Simulation summary

formula	system	functional	remark	core-level Ti 2p3/2 binding energy (from the Fermi level, calibrated to one measured line) [eV]
pristine TiN (100) facet	surface Ti atom (bonded to 5 N, and to F of the adsorbate; 0.1 Å above the adsorbate-free surface's top heavy atom) beside reacted hexafluoroacetylacetone (enol) (split into C5H2F5O2 (on Ti) and F (on Ti)), adsorbed at a surface density of 0.86 × 10¹⁴ per cm²	PBEsol ΔSCF on r2SCAN+rVV10 geometries	its lab check passed, but had no case like this; its calibration, in a metal, may not carry over; other products may be lower	455.53
clean (001)-oriented C54 TiSi2 surface	surface Ti atom (bonded to H and 8 Si, and to C of the adsorbate; 0.1 Å above the adsorbate-free surface's top heavy atom) beside intact adsorbed InMe3, adsorbed at a surface density of 0.64 × 10¹⁴ per cm²	PBEsol ΔSCF on r2SCAN+rVV10 geometries	its lab check passed, but had no case like this; the thin slab distorts; the surface is metastable, as it has a lower form; its calibration, in a metal, may not carry over; at best metastable, as a reacted form is lower	454.08